{"compound": "Si-doped wurtzite ZnO with Si on 4.17% of cation sites and charge-compensating vacancies on 4.17% of cation sites", "system": "zero external stress, single Zn44Si2O48 SQS cell, concerted ferroelectric switching via layered hexagonal geometry", "method": "r2SCAN meta-GGA", "remark": "not checked against measurements", "switching barrier [meV per formula unit]": 108.2, "energy of the reversed state relative to the start, with the dopants left in place [meV per formula unit]": 0.0, "spontaneous polarization (half the charge switched along c) [μC/cm²]": 85.2}
{"compound": "wurtzite GaN co-doped with Sr (4.17% of cation sites) and Sn (4.17% of cation sites)", "system": "σ = 0, Ga44Sr2Sn2N48 SQS (one configuration), lowest path found for P reversal of 48 f.u., no constraint on the path", "method": "HSE06 on r2SCAN+rVV10 geometries", "remark": "not checked against measurements", "switching barrier [meV per formula unit]": 96.1}
{"compound": "polar orthorhombic (Pca21) Hf0.5Zr0.5O2 with Sc on 6.25% of the cation sites and Cl on 3.12% of the anion sites", "system": "stress-free, one quasi-random Hf15Zr15Sc2O62Cl2 cell, uniform polarization reversal with oxygen crossing the cation planes, through Pbcm", "method": "DFT-LDA", "remark": "not checked against measurements", "switching barrier [meV per formula unit]": 124.0, "energy of the reversed state relative to the start, with the dopants left in place [meV per formula unit]": 2.3, "spontaneous polarization (half the charge switched along c) [μC/cm²]": 62.3}
{"compound": "polar o-Hf0.5Zr0.5O2 co-doped on the cation sublattice with Y (9.38%) and V (9.38%)", "system": "σ = 0, Hf13Zr13Y3V3O64 SQS (one configuration), lowest path found for P reversal of 32 f.u., no constraint on the path", "method": "HSE06 on r2SCAN+rVV10 geometries", "remark": "not checked against measurements; the polar phase is strongly distorted; the path passes a structure below both polar states", "switching barrier [meV per formula unit]": 14.7}
{"compound": "polar o-ZrO2 with 6.25% of the cations replaced by Ga and 1.56% of the O sites left vacant as compensation", "system": "(111) thin film, in-plane biaxial strain 0%, one Zr30Ga2O63 quasirandom supercell, homogeneous ferroelectric switching along the polar/spacer layer-exchange path", "method": "r2SCAN+rVV10", "remark": "not checked against measurements", "switching barrier [meV per formula unit]": 27.7, "energy of the reversed state relative to the start, with the dopants left in place [meV per formula unit]": 21.4, "spontaneous polarization (half the charge switched along c) [μC/cm²]": 41.7, "spontaneous polarization (normal to the film) [μC/cm²]": 24.3}
{"compound": "Y-substituted wurtzite Al0.67Sc0.33N (16.7% cation-site substitution)", "system": "(0001) epitaxial film, +2% biaxial strain, alloy modeled by one Al24Sc16Y8N48 SQS, polarization reversal of 48 formula units along the lowest path found without constraints", "method": "DFT-LDA", "remark": "not checked against measurements", "switching barrier [meV per formula unit]": 24.0}
{"compound": "polar o-HfO2 with 6.25% of the cations replaced by Ba and 3.12% of the O sites left vacant as compensation", "system": "(111) epitaxial film, +2% biaxial strain, alloy modeled by one Hf30Ba2O62 SQS, polarization reversal of 32 formula units along the lowest path found without constraints", "method": "r2SCAN+rVV10", "remark": "not checked against measurements", "switching barrier [meV per formula unit]": 48.3}
{"compound": "polar o-Hf0.5Zr0.5O2 with 3.12% of the cations replaced by Be and 1.56% of the O sites left vacant as compensation", "system": "(001) epitaxial film, -2% biaxial strain, alloy modeled by one Zr16Hf15BeO63 SQS, polarization reversal of 32 formula units along the lowest path found without constraints", "method": "HSE06 on r2SCAN+rVV10 geometries", "remark": "not checked against measurements", "switching barrier [meV per formula unit]": 27.5}
{"compound": "wurtzite AlN with Ca on 16.7% of the cation sites and Si on 16.7% of the cation sites", "system": "(0001) film at -1% biaxial strain, one quasi-random Al32Ca8Si8N48 cell, uniform polarization reversal through the layered hexagonal structure", "method": "r2SCAN meta-GGA", "remark": "not checked against measurements", "switching barrier [meV per formula unit]": 532.7, "energy of the reversed state relative to the start, with the dopants left in place [meV per formula unit]": -9.0, "spontaneous polarization (half the charge switched along c) [μC/cm²]": 131.5}
{"compound": "wurtzite AlN co-doped with Be (4.17% of cation sites) and Ti (4.17% of cation sites)", "system": "zero external stress, single Al44Be2Ti2N48 SQS cell, concerted ferroelectric switching via layered hexagonal geometry", "method": "DFT-LDA", "remark": "not checked against measurements", "switching barrier [meV per formula unit]": 161.7, "energy of the reversed state relative to the start, with the dopants left in place [meV per formula unit]": -0.3, "spontaneous polarization (half the charge switched along c) [μC/cm²]": 135.1}
{"compound": "polar orthorhombic (Pca21) HfO2 with La on 6.25% of the cation sites and compensating vacancies on 1.56% of the O sites", "system": "(001) film at +1% biaxial strain, one quasi-random Hf30La2O63 cell, lowest unconstrained path found for polarization reversal in 32 formula units", "method": "DFT-LDA", "remark": "not checked against measurements", "switching barrier [meV per formula unit]": 34.5}
{"compound": "polar o-phase HfO2 (Pca2_1) doped with Sr on 3.12% of cation sites, with 1.56% of the O sites vacant for charge compensation and a further 3.12% vacant uncompensated", "system": "fully relaxed, one Hf31SrO61 SQS, uniform shift-across (SA) switching path through Pbcm, O passing through the cation planes", "method": "HSE06 on r2SCAN+rVV10 geometries", "remark": "not checked against measurements", "switching barrier [meV per formula unit]": 191.4}
{"compound": "wurtzite ZnO with Be on 8.33% of the cation sites", "system": "(0001) film at +2% biaxial strain, one quasi-random Zn44Be4O48 cell, uniform polarization reversal through the layered hexagonal structure", "method": "DFT (PBEsol)", "remark": "not checked against measurements", "switching barrier [meV per formula unit]": 165.8, "energy of the reversed state relative to the start, with the dopants left in place [meV per formula unit]": 0.0, "spontaneous polarization (half the charge switched along c) [μC/cm²]": 80.0}
{"compound": "polar o-Hf0.5Zr0.5O2 with 3.12% of the cations replaced by Zn and 1.56% of the O sites left vacant as compensation", "system": "(111) thin film, in-plane biaxial strain -2%, one Zr16Hf15ZnO63 quasirandom supercell, homogeneous ferroelectric switching along the polar/spacer layer-exchange path", "method": "r2SCAN meta-GGA", "remark": "not checked against measurements", "switching barrier [meV per formula unit]": 42.1, "energy of the reversed state relative to the start, with the dopants left in place [meV per formula unit]": 24.9, "spontaneous polarization (half the charge switched along c) [μC/cm²]": 51.4}
{"compound": "polar orthorhombic (Pca21) Hf0.5Zr0.5O2 with Sr on 6.25% of the cation sites and W on 6.25% of the cation sites", "system": "stress-free, one quasi-random Hf14Zr14Sr2W2O64 cell, lowest unconstrained path found for polarization reversal in 32 formula units", "method": "r2SCAN meta-GGA", "remark": "not checked against measurements", "switching barrier [meV per formula unit]": 6.0}
{"compound": "polar o-ZrO2 with 3.12% of the cations replaced by Zn and 1.56% of the O sites left vacant as compensation", "system": "uniform switching through the tetragonal structure, (111) film, ε_biax = 0%, one quasirandom Zr31ZnO63 cell", "method": "DFT-LDA", "remark": "not checked against measurements", "switching barrier [meV per formula unit]": 25.4, "energy of the reversed state relative to the start, with the dopants left in place [meV per formula unit]": 7.2, "spontaneous polarization (half the charge switched along c) [μC/cm²]": 51.3}
{"compound": "polar o-Hf0.5Zr0.5O2 co-doped on the cation sublattice with Ge (6.25%) and Ce (6.25%)", "system": "no applied stress, one quasirandom Hf14Zr14Ge2Ce2O64 supercell, single-domain homogeneous reversal by way of the T phase (P4_2/nmc)", "method": "DFT (PBEsol)", "remark": "not checked against measurements; probably an upper bound", "switching barrier [meV per formula unit]": 13.7}
{"compound": "wurtzite AlN co-doped with Zn (16.7% of cation sites) and Ge (16.7% of cation sites)", "system": "zero external stress, single Al32Zn8Ge8N48 SQS cell, concerted ferroelectric switching via layered hexagonal geometry", "method": "r2SCAN meta-GGA", "remark": "not checked against measurements", "switching barrier [meV per formula unit]": 344.7, "energy of the reversed state relative to the start, with the dopants left in place [meV per formula unit]": -3.0, "spontaneous polarization (half the charge switched along c) [μC/cm²]": 135.6}
{"compound": "HfO2 in the polar orthorhombic Pca2_1 structure with S substituted on 1.56% of the anion sites", "system": "stress-free Hf32O63S supercell, uniform ferroelectric switching through the tetragonal phase", "method": "r2SCAN meta-GGA", "remark": "not checked against measurements; the tetragonal structure is no minimum here, so the path may pass by others", "switching barrier [meV per formula unit]": 97.6, "energy of the reversed state relative to the start, with the dopants left in place [meV per formula unit]": 0.1, "spontaneous polarization (half the charge switched along c) [μC/cm²]": 53.8}
{"compound": "polar o-HfO2 with 3.12% of the cations replaced by Be and 1.56% of the O sites left vacant as compensation", "system": "uniform switching through the tetragonal structure, (111) film, ε_biax = +2%, one quasirandom Hf31BeO63 cell", "method": "HSE06 on r2SCAN+rVV10 geometries", "remark": "not checked against measurements; the tetragonal structure is distorted", "switching barrier [meV per formula unit]": 55.0}
{"compound": "polar orthorhombic (Pca21) Hf0.75Zr0.25O2 with Si on 6.25% of the cation sites", "system": "stress-free, one quasi-random Hf23Zr7Si2O64 cell, lowest unconstrained path found for polarization reversal in 32 formula units", "method": "r2SCAN+rVV10", "remark": "not checked against measurements; the path passes a structure below both polar states", "switching barrier [meV per formula unit]": 4.2}
{"compound": "polar o-HfO2 co-doped on the cation sublattice with Y (6.25%) and Nb (6.25%)", "system": "uniform switching through the tetragonal structure, (001) film, ε_biax = -2%, one quasirandom Hf28Y2Nb2O64 cell", "method": "r2SCAN meta-GGA", "remark": "not checked against measurements", "switching barrier [meV per formula unit]": 70.4, "energy of the reversed state relative to the start, with the dopants left in place [meV per formula unit]": -3.6, "spontaneous polarization (half the charge switched along c) [μC/cm²]": 58.3}
{"compound": "wurtzite GaN co-doped with Be (4.17% of cation sites) and Sn (4.17% of cation sites)", "system": "zero external stress, single Ga44Be2Sn2N48 SQS cell, concerted ferroelectric switching via layered hexagonal geometry", "method": "r2SCAN meta-GGA", "remark": "not checked against measurements", "switching barrier [meV per formula unit]": 469.0, "energy of the reversed state relative to the start, with the dopants left in place [meV per formula unit]": 0.0, "spontaneous polarization (half the charge switched along c) [μC/cm²]": 133.5}
{"compound": "wurtzite AlN co-doped with Mg (8.33% of cation sites) and Si (8.33% of cation sites)", "system": "(0001) epitaxial film, +3% biaxial strain, alloy modeled by one Al40Mg4Si4N48 SQS, polarization reversal of 48 formula units along the lowest path found without constraints", "method": "HSE06 on r2SCAN+rVV10 geometries", "remark": "not checked against measurements", "switching barrier [meV per formula unit]": 70.4}
{"compound": "orthorhombic HfO2 (Pca21, No. 29) with 6.25% of its cations replaced by Sr, one (001) cation plane being filled before the adjacent one is started, and 3.12% of its O sites left vacant to balance the charge", "system": "lowest unconstrained ferroelectric switching pathway identified for 32 f.u., Hf30Sr2O62 supercell, zero external stress", "method": "DFT-LDA", "remark": "not checked against measurements", "switching barrier [meV per formula unit]": 49.9}
{"compound": "polar orthorhombic (Pca21) ZrO2 with Zn on 6.25% of the cation sites and W on 6.25% of the cation sites", "system": "stress-free, one quasi-random Zr28Zn2W2O64 cell, uniform polarization reversal with the polar and spacer layers swapping roles", "method": "r2SCAN+rVV10", "remark": "not checked against measurements; the band's highest image may be no saddle; another path to the same state is lower", "switching barrier [meV per formula unit]": 73.8}
{"compound": "polar o-ZrO2 co-doped on the cation sublattice with Y (6.25%) and Mo (3.12%)", "system": "fully relaxed, one Zr29Y2MoO64 SQS, uniform shift-across (SA) switching path through Pbcm, O passing through the cation planes", "method": "HSE06 on r2SCAN+rVV10 geometries", "remark": "not checked against measurements", "switching barrier [meV per formula unit]": 159.7}
{"compound": "polar orthorhombic (Pca21) Hf0.5Zr0.5O2 with La on 6.25% of the cation sites and W on 3.12% of the cation sites", "system": "stress-free, one quasi-random Zr15Hf14La2WO64 cell, uniform polarization reversal through the tetragonal structure", "method": "HSE06 on r2SCAN+rVV10 geometries", "remark": "not checked against measurements", "switching barrier [meV per formula unit]": 31.9}
{"compound": "polar o-Hf0.5Zr0.5O2 with 6.25% of the cations replaced by Ca and 3.12% of the O sites left vacant as compensation", "system": "biaxially strained (-2%) (111) film, single Hf15Zr15Ca2O62 SQS, coherent polarization reversal, O-crossing path through Pbcm (cation planes traversed)", "method": "DFT (PBEsol)", "remark": "not checked against measurements", "switching barrier [meV per formula unit]": 129.3, "energy of the reversed state relative to the start, with the dopants left in place [meV per formula unit]": 2.8, "spontaneous polarization (half the charge switched along c) [μC/cm²]": 63.6}
{"compound": "polar orthorhombic (Pca21) Hf0.5Zr0.5O2 with N on 3.12% of the anion sites and compensating vacancies on 1.56% of the O sites", "system": "(111) film at +2% biaxial strain, one quasi-random Hf16Zr16O61N2 cell, uniform polarization reversal through the tetragonal structure", "method": "r2SCAN+rVV10", "remark": "not checked against measurements", "switching barrier [meV per formula unit]": 38.3, "energy of the reversed state relative to the start, with the dopants left in place [meV per formula unit]": -3.8, "spontaneous polarization (half the charge switched along c) [μC/cm²]": 44.2, "spontaneous polarization (normal to the film) [μC/cm²]": 25.2}
{"compound": "polar orthorhombic (Pca21) ZrO2 with La on 3.12% of the cation sites, Sc on 3.12% of the cation sites and compensating vacancies on 1.56% of the O sites", "system": "stress-free, one quasi-random Zr30LaScO63 cell, uniform polarization reversal with oxygen crossing the cation planes, through Pbcm", "method": "r2SCAN+rVV10", "remark": "not checked against measurements", "switching barrier [meV per formula unit]": 124.5, "energy of the reversed state relative to the start, with the dopants left in place [meV per formula unit]": -1.9, "spontaneous polarization (half the charge switched along c) [μC/cm²]": 65.3}
{"compound": "ferroelectric ZrO2 (space group Pca2_1) doped with aluminum at 12.5% of the cation sites in clusters of neighboring atoms and compensated by vacancies at 3.12% of the oxygen sites", "system": "zero stress, Zr28Al4O62 supercell, homogeneous switching with the polar and spacer layers exchanging roles", "method": "DFT-LDA", "remark": "not checked against measurements", "switching barrier [meV per formula unit]": 40.9, "energy of the reversed state relative to the start, with the dopants left in place [meV per formula unit]": 31.4, "spontaneous polarization (half the charge switched along c) [μC/cm²]": 45.3}